PBEsol predicts that CaAuCd2 (#63) has a logarithmic mean energy of the phonons that couple of 9.3 meV and a product of λ and the phonons' mean square energy of 46 meV².